DFT results

| Formula | Space group | System | Method | Average volume per atom [Å³/atom] |
|---|---|---|---|---|
| rhombohedral PbB2SnO6 | R-3, rhombohedral | - | optPBE-vdW | 13 |
| monoclinic InCdLiSe3 | Cm, monoclinic | under biaxial strain of -1.2% in the (001) plane | LDA | 25 |
| SnGe7 | I-42m | - | BEEF-vdW | 26 |
| cubic CoCaKH6 | F-43m, cubic | - | r2SCAN | 11 |
| tetragonal CuMoTi | P4/nmm, tetragonal | under biaxial strain of +1.5% in the (100) plane | PBEsol | 14 |
| monoclinic Ga2AlBSb3As | Pm, monoclinic | - | SevenNet-l3i5 (machine-learned potential) | 25 |
| SrNiRuGe2 | I-4m2 | - | GAM | 19 |
| tetragonal NiCu2W | I4/mmm, tetragonal | - | HSE06 | 12 |
| monoclinic ordered AlTeBr0.5I0.5 | Cm, monoclinic | - | r2SCAN+D3(BJ) | 35 |
| orthorhombic Cr2NbC2N | Amm2, orthorhombic | - | HSE06 | 9 |
| tetragonal AlMoV4 | P4/mmm, tetragonal | - | HSE06 | 14 |
| tetragonal ordered Cs0.5Rb0.5CdP | P4mm, tetragonal | under biaxial strain of +1.6% in the (001) plane | HSE06 | 30 |
| SrCaPd2O6 | Amm2 | - | r2SCAN+D3(BJ) | 12 |
| AuIn | P4/nmm | - | HSE06 | 21 |
| orthorhombic Be2AsN3 | Cmc2_1, orthorhombic | P = 10 GPa | HSE06 | 8 |
| Sc6Zn2CO | Fm-3m | - | AM05 | 17 |